Computed values

Formula; System; Functional; Remark; Result
HBr-covered Si(100), 6.8 molecules/nm² adsorbed on the clean p(2×2) buckled-dimer reconstruction; A = 1.18 nm² per surface cell; r2SCAN+rVV10; a rebuilt layer, which a real surface needn't reach; "mean net atomic charge (Bader) of added Br with 1 Si neighbors -0.68 e; mean bonded Br-Si interatomic distance, added Br attached to 1 Si 2.231 Å"
HCl/a-HfO2 (coverage 2.5 nm⁻², clean starting surface); A = 1.20 nm² per surface cell; r2SCAN+rVV10; "a rebuilt layer, which a real surface needn't reach; one patch of a glass that a learned potential made"; "mean net atomic charge (Bader) of added H with 1 O neighbors 0.61 e; mean bonded H-O interatomic distance, added H attached to 1 O 0.968 Å"
α-quartz SiO2(0001) with 9.7 geminal silanols per nm², after adsorbing 4.2 HCl per nm²; 1.44 nm² cell; r2SCAN+rVV10; -; mean Bader charge (added Cl held by hydrogen bonds alone) -0.68 e
β-Si3N4(0001) with 6.0 NH2 and 6.0 NH per nm², after adsorbing 2.7 HCl per nm²; 1.50 nm² cell; r2SCAN+rVV10; -; mean Bader charge (added Cl held by hydrogen bonds alone) -0.77 e